DFT results

* Hf$_2$Pd$_2$LiAg in Amm2, #38: DFT-HSE06 mean atomic volume 17.3 Å³ per atom